r2SCAN+rVV10 gives monoclinic Sc$_{2}$GeSiO$_{7}$ (Cm, no. 8) (+2.4% biaxial strain in the (010) plane, other dimensions held) a calculated smallest direct gap of 4.848 eV.
DFT (LDA) gives fresnoite (Ba$_{2}$TiSi$_{2}$O$_{8}$) (-2.25% biaxial strain in the (100) plane, other dimensions held) a calculated smallest direct gap of 4.150 eV.
DFT (LDA) predicts that orthorhombic PbGeSSe (Pmc2$_{1}$, no. 26) (-1.5% biaxial strain in the (010) plane) has a calculated smallest direct gap of 0.930 eV.
DFT (PBE) predicts that PbZn3Se2Te2 (Cm) (+1.2% biaxial strain in the (010) plane) has a calculated smallest direct gap of 1.216 eV.